When O-terminated diamond(110) covered by TaPd₃ is calculated with r2SCAN with HSE06 band edges (remark: this method failed its lab check), the Ec − EF at the interface is 3.19 eV and the EF − Ev at the interface is 2.11 eV.